Computed values

the reaction CHCCHC* → CCHC* + CH* on Ni(111)
functional: harmonic transition-state theory on RPBE//rev-vdW-DF2
log10 k_fwd (s⁻¹) at 200 °C: -0.4
log10 k_fwd (s⁻¹) at 300 °C: 1.9
log10 k_fwd (s⁻¹) at 400 °C: 3.6
lg(k_rev/s⁻¹) at 300 °C, site-normalised, unit coverages: 5.5

SiBr3I(a) → SiBr3(a) + I(a) on the Si-terminated (112) face of the tetragonal polymorph of WSi2
functional: harmonic transition-state theory on RPBE//rev-vdW-DF2
remark: an adsorbate has partly split; the reactant is unbound in this method, so this means little
log10 k_fwd (s⁻¹) at 200 °C: 9.1
log10 k_fwd (s⁻¹) at 300 °C: 9.6
log10 k_fwd (s⁻¹) at 400 °C: 10.0

decomposition of surface-bound MoO2I2 to surface-bound MoO2I and iodine adatom on Mo(321)
functional: harmonic transition-state theory on optB88-vdW//rev-vdW-DF2
remark: the same calculation in rev-vdW-DF2 missed its lab check on barriers; it probably has a faster way to split
log10 k_fwd (s⁻¹) at 200 °C: 10.6
log10 k_fwd (s⁻¹) at 300 °C: 11.0
log10 k_fwd (s⁻¹) at 400 °C: 11.3
lg(k_rev/s⁻¹) at 300 °C, site-normalised, unit coverages: 9.4
common logarithm of the reaction probability per molecule striking the surface from the gas at 300 °C: 0.0

the reaction SiH3SiHSiH3* → SiH3SiH* + SiH3* on Si-terminated MnP-type RhSi(011) (axes b < a < c)
functional: harmonic transition-state theory on optB88-vdW//rev-vdW-DF2
remark: the same calculation in rev-vdW-DF2 missed its lab check on barriers; an adsorbate has partly split
log10 k_fwd (s⁻¹) at 200 °C: 8.8
log10 k_fwd (s⁻¹) at 300 °C: 9.7
log10 k_fwd (s⁻¹) at 400 °C: 10.3

the reaction CH3C(CH)CH3* → CH3C(C)CH3* + H* on Ru(10-15)
functional: harmonic transition-state theory on RPBE//rev-vdW-DF2
log10 k_fwd (s⁻¹) at 200 °C: 10.5
log10 k_fwd (s⁻¹) at 300 °C: 10.9
log10 k_fwd (s⁻¹) at 400 °C: 11.3
lg(k_rev/s⁻¹) at 300 °C, site-normalised, unit coverages: 8.9

reaction Si2H6* → 2 SiH3* on Si-terminated C54-TiSi2(111)
functional: harmonic transition-state theory on rev-vdW-DF2
remark: this method missed its lab check on barriers; no saddle, as the path falls straight to the products
log10 k_fwd (s⁻¹) at 200 °C: 8.4
log10 k_fwd (s⁻¹) at 300 °C: 8.9
log10 k_fwd (s⁻¹) at 400 °C: 9.2
lg(k_rev/s⁻¹) at 300 °C, site-normalised, unit coverages: 7.0
common logarithm of the reaction probability per molecule striking the surface from the gas at 300 °C: -2.2

the reaction cyclo[CCHCHCHCH]* → cyclo[CCCHCHCH]* + H* on Al-terminated Al3Ta(110)
functional: harmonic transition-state theory on rev-vdW-DF2
remark: this method missed its lab check on barriers
log10 k_fwd (s⁻¹) at 200 °C: 2.0
log10 k_fwd (s⁻¹) at 300 °C: 3.9
log10 k_fwd (s⁻¹) at 400 °C: 5.3
lg(k_rev/s⁻¹) at 300 °C, site-normalised, unit coverages: 7.7

decomposition of surface-bound C2H2 to surface-bound CHC and hydrogen adatom on Ir(211)
functional: harmonic transition-state theory on rev-vdW-DF2
remark: this method missed its lab check on barriers
log10 k_fwd (s⁻¹) at 200 °C: 9.3
log10 k_fwd (s⁻¹) at 300 °C: 10.0
log10 k_fwd (s⁻¹) at 400 °C: 10.6
lg(k_rev/s⁻¹) at 300 °C, site-normalised, unit coverages: 5.5
common logarithm of the reaction probability per molecule striking the surface from the gas at 300 °C: 0.0